| crystal | system | method | remark | result |
|---|---|---|---|---|
| a-In-Zn-O (cation ratio In:Zn = 1:2) | In atom (bonded to 4 O at 2.01 to 2.08 Å), melt-quench model no. 5, without defects | DFT (r2SCAN) | such values missed their lab check, which had only other elements; a learned potential made the glass | ¹¹⁵In quadrupolar coupling constant C_Q 158 MHz; quadrupolar asymmetry parameter η_Q 0.82 |
| a-In-Zn-O (cation ratio In:Zn = 5:1) | In atom (bonded to 6 O at 2.07 to 2.29 Å), melt-quench model no. 6, without defects | HSE06 on r2SCAN geometries | such values missed their lab check, which had only other elements; a learned potential made the glass; the sign means little, as η is near 1 | ¹¹⁵In quadrupolar coupling constant C_Q -263 MHz |
| amorphous In-Ga-Zn-O (In:Ga:Zn = 4:1:1) | In atom (bonded to 5 O; 3.15 Å from the defect) at an O vacancy holding one H (charge +1; as H on metal; the missing O was bonded to 3 In; nearest metals In at 2.1 Å, In at 2.3 Å, In at 2.5 Å, In at 3.1 Å and In at 3.2 Å) | DFT (r2SCAN) | such values missed their lab check, which had only other elements; a learned potential made the glass; the sign means little, as η is near 1 | ¹¹⁵In quadrupolar coupling constant C_Q -282 MHz; quadrupolar asymmetry parameter η_Q 0.91 |
| amorphous In-Ga-Zn-O (In:Ga:Zn = 5:1:6) | In atom (bonded to 6 O; to 5 O without the defect; 2.88 Å from the defect) at interstitial H (charge -1; as a hydroxyl; nearest metals Zn at 2.2 Å, Zn at 2.4 Å, In at 2.5 Å, Zn at 2.7 Å and In at 2.7 Å) | LAK on r2SCAN geometries | such values missed their lab check, which had only other elements; a learned potential made the glass; it may ionize in a larger cell; metals trap two of the electrons, and in HSE06 such forms are almost never as stable as charge +1; the sign means little, as η is near 1 | ¹¹⁵In quadrupolar coupling constant C_Q 217 MHz |
| a-In-Ga-O (cation ratio In:Ga = 2:1) | In atom (neighbours O at 2.09, 2.16, 2.16, 2.30 and 2.33 Å; H at 1.80 Å; nearest metal Ga at 3.06 Å; 1.8 Å from the defect) at an O vacancy holding one H (charge -1; as H on metal; the missing O was bonded to 2 In and 2 Ga; nearest metals In at 1.9 Å, Ga at 2.1 Å, In at 2.2 Å, Ga at 2.3 Å and Ga at 3.4 Å) | LAK on r2SCAN geometries | such values missed their lab check, which had only other elements; a learned potential made the glass; it may ionize in a larger cell; metals trap two of the electrons, and in HSE06 such forms are almost never as stable as charge +1; includes a lasting rearrangement of the glass | ¹¹⁵In quadrupolar coupling constant C_Q -277 MHz; quadrupolar asymmetry parameter η_Q 0.44 |
| a-In-Zn-O (cation ratio In:Zn = 2:1) | In atom (with a share of the trapped electrons; neighbours O at 2.07, 2.16, 2.26, 2.37 and 2.39 Å; nearest metal In at 2.94 Å; 6.71 Å from the defect) at an O vacancy holding one H (charge -1; as H on metal; the missing O was bonded to 3 In and 1 Zn; nearest metals In at 1.8 Å, In at 2.3 Å, Zn at 2.7 Å, In at 3.7 Å and In at 3.8 Å) | LAK on r2SCAN geometries | such values missed their lab check, which had only other elements; a learned potential made the glass; it may ionize in a larger cell; metals trap two of the electrons, and in HSE06 such forms are almost never as stable as charge +1 | ¹¹⁵In quadrupolar coupling constant C_Q 238 MHz; quadrupolar asymmetry parameter η_Q 0.48 |
| amorphous In-Ga-Zn-O (In:Ga:Zn = 10:1:1) | In atom (with a share of the trapped electrons; neighbours O at 2.11, 2.15, 2.17 and 2.23 Å; nearest metal In at 2.93 Å; 2.76 Å from the defect) at interstitial H (charge -1; as a hydroxyl; nearest metals In at 2.5 Å, In at 2.7 Å, In at 2.8 Å, Ga at 2.8 Å and Ga at 2.9 Å) | DFT (r2SCAN) | such values missed their lab check, which had only other elements; a learned potential made the glass; it may ionize in a larger cell; metals trap two of the electrons, and in HSE06 such forms are almost never as stable as charge +1 | ¹¹⁵In quadrupolar coupling constant C_Q -153 MHz; quadrupolar asymmetry parameter η_Q 0.79 |
| amorphous In-Ga-Zn-O (In:Ga:Zn = 3:1:1) | In atom (bonded to 5 O; to 6 O without the defect; 2.82 Å from the defect) at interstitial H (charge -1; as H on metal; nearest metals In at 1.8 Å, In at 2.2 Å, In at 2.8 Å, Ga at 3.6 Å and In at 3.6 Å) | LAK on r2SCAN geometries | such values missed their lab check, which had only other elements; a learned potential made the glass; the structure isn't a minimum in HSE06; usually not the lowest form at this charge; includes a lasting rearrangement of the glass | ¹¹⁵In quadrupolar coupling constant C_Q 333 MHz |
| amorphous In-Ga-Zn-O (In:Ga:Zn = 2:1:3) | In atom (bonded to 6 O; to 5 O without the defect; 3.64 Å from the defect) at interstitial H (charge -1; as H on metal; nearest metals Zn at 1.7 Å, Zn at 1.9 Å, Zn at 2.5 Å, Zn at 2.8 Å and Zn at 3.1 Å) | LAK on r2SCAN geometries | such values missed their lab check, which had only other elements; a learned potential made the glass; usually not the lowest form at this charge; includes a lasting rearrangement of the glass | ¹¹⁵In quadrupolar coupling constant C_Q 228 MHz |
| amorphous In-Ga oxide (In:Ga = 1:1) | In atom (bonded to 5 O; 3.34 Å from the defect) at an O vacancy holding one H (charge +1; as H on metal; the missing O was bonded to 3 In and 1 Ga; nearest metals In at 2.5 Å, In at 2.5 Å, In at 2.7 Å, Ga at 2.7 Å and In at 3.0 Å) | DFT (r2SCAN) | such values missed their lab check, which had only other elements; a learned potential made the glass; includes a lasting rearrangement of the glass | ¹¹⁵In quadrupolar coupling constant C_Q 297 MHz; quadrupolar asymmetry parameter η_Q 0.78 |
| amorphous In-Ga-Zn-O (In:Ga:Zn = 1:1:4) | In atom (bonded to 5 O; 3.81 Å from the defect) at an O vacancy holding one H (charge +1; as H on metal; the missing O was bonded to 1 In and 3 Zn; nearest metals Zn at 1.8 Å, Zn at 1.8 Å, Zn at 2.0 Å, In at 2.4 Å and Ga at 3.6 Å) | LAK on r2SCAN geometries | such values missed their lab check, which had only other elements; a learned potential made the glass | ¹¹⁵In quadrupolar coupling constant C_Q 230 MHz |
| a-In-Ga-O (cation ratio In:Ga = 3:1) | In atom (bonded to 6 O; 3.58 Å from the defect) at interstitial H (charge +1; as a hydroxyl; nearest metals Ga at 2.4 Å, In at 2.6 Å, In at 2.7 Å, In at 3.4 Å and In at 3.6 Å) | DFT (r2SCAN) | such values missed their lab check, which had only other elements; a learned potential made the glass | ¹¹⁵In quadrupolar coupling constant C_Q 314 MHz; quadrupolar asymmetry parameter η_Q 0.77 |
| amorphous In2O3 | In atom (bonded to 6 O; 2.63 Å from the defect) at interstitial H (charge +1; as a hydroxyl; nearest metals In at 2.6 Å, In at 2.6 Å, In at 2.6 Å, In at 2.7 Å and In at 2.8 Å) | DFT (r2SCAN) | such values missed their lab check, which had only other elements; a learned potential made the glass | ¹¹⁵In quadrupolar coupling constant C_Q -140 MHz; quadrupolar asymmetry parameter η_Q 0.75 |
| a-In-Zn-O (cation ratio In:Zn = 1:1) | In atom (bonded to 5 O at 2.06 to 2.24 Å), melt-quench model no. 5, without defects | HSE06 on r2SCAN geometries | such values missed their lab check, which had only other elements; a learned potential made the glass | ¹¹⁵In quadrupolar coupling constant C_Q -147 MHz |
| amorphous In-Ga-Zn-O (In:Ga:Zn = 2:3:1) | In atom (bonded to 6 O; 3.67 Å from the defect) at an O vacancy holding two H (charge 0; as two H on metals; the missing O was bonded to 1 In and 2 Ga; nearest metals In at 1.9 Å, Ga at 2.0 Å, Ga at 2.5 Å, Ga at 3.2 Å and Ga at 3.6 Å) | LAK on r2SCAN geometries | such values missed their lab check, which had only other elements; a learned potential made the glass; includes a lasting rearrangement of the glass | ¹¹⁵In quadrupolar coupling constant C_Q 189 MHz |
| amorphous In-Ga-Zn-O (In:Ga:Zn = 5:1:3) | In atom (bonded to 4 O; to 5 O without the defect; 2.56 Å from the defect) at an O vacancy (charge +2; the missing O was bonded to 2 In and 2 Zn; nearest metals In at 2.1 Å, Zn at 2.2 Å, In at 2.6 Å, Zn at 2.8 Å and In at 3.4 Å) | HSE06 on r2SCAN geometries | such values missed their lab check, which had only other elements; a learned potential made the glass | ¹¹⁵In quadrupolar coupling constant C_Q 287 MHz |
| amorphous In-Ga-Zn-O (In:Ga:Zn = 3:2:1) | In atom (bonded to 5 O and 1 H; to 6 O without the defect; 1.97 Å from the defect) at an O vacancy holding one H (charge +1; as H on metal; the missing O was bonded to 2 In and 1 Ga; nearest metals In at 1.9 Å, In at 2.1 Å, Ga at 2.7 Å, Ga at 3.1 Å and Ga at 3.4 Å) | LAK on r2SCAN geometries | such values missed their lab check, which had only other elements; a learned potential made the glass | ¹¹⁵In quadrupolar coupling constant C_Q 130 MHz |
| a-In-Ga-O (cation ratio In:Ga = 1:2) | In atom (bonded to 5 O at 2.05 to 2.28 Å), melt-quench model no. 3, without defects | HSE06 on r2SCAN geometries | such values missed their lab check, which had only other elements; a learned potential made the glass | ¹¹⁵In quadrupolar coupling constant C_Q -302 MHz |
| amorphous In-Ga-Zn oxide (In:Ga:Zn = 1:1:2) | In atom (bonded to 6 O; 2.82 Å from the defect) at interstitial H (charge +1; as a hydroxyl; nearest metals In at 2.7 Å, In at 2.8 Å, Zn at 2.9 Å, Zn at 2.9 Å and Ga at 3.1 Å) | LAK on r2SCAN geometries | such values missed their lab check, which had only other elements; a learned potential made the glass | ¹¹⁵In quadrupolar coupling constant C_Q 222 MHz |
| amorphous In-Ga-Zn-O (In:Ga:Zn = 3:1:2) | In atom (with a share of the trapped electrons; neighbours O at 2.16, 2.30, 2.44, 2.47 and 2.56 Å; nearest metal Zn at 2.69 Å; 1.86 Å from the defect) at an O vacancy holding one H (charge -1; as H on metal; the missing O was bonded to 1 In and 2 Zn; nearest metals Zn at 1.8 Å, In at 1.9 Å, Zn at 1.9 Å, In at 3.1 Å and Ga at 3.5 Å) | LAK on r2SCAN geometries | such values missed their lab check, which had only other elements; a learned potential made the glass; it may ionize in a larger cell; metals trap two of the electrons, and in HSE06 such forms are almost never as stable as charge +1 | ¹¹⁵In quadrupolar coupling constant C_Q -431 MHz; quadrupolar asymmetry parameter η_Q 0.21 |
| amorphous In-Ga-Zn oxide (In:Ga:Zn = 1:4:1) | In atom (bonded to 6 O at 2.14 to 2.24 Å), defect-free, quenched sample 8 | DFT (r2SCAN) | such values missed their lab check, which had only other elements; a learned potential made the glass | ¹¹⁵In quadrupolar coupling constant C_Q -121 MHz; quadrupolar asymmetry parameter η_Q 0.40 |
| amorphous InGaZnO4 quenched at 3 K/ps | In atom (bonded to 5 O; 3.36 Å from the defect) at interstitial H (charge +1; as a hydroxyl; nearest metals Ga at 2.4 Å, Zn at 2.5 Å, In at 2.6 Å, In at 3.1 Å and Zn at 3.1 Å) | HSE06 on r2SCAN geometries | such values missed their lab check, which had only other elements; a learned potential made the glass | ¹¹⁵In quadrupolar coupling constant C_Q 224 MHz |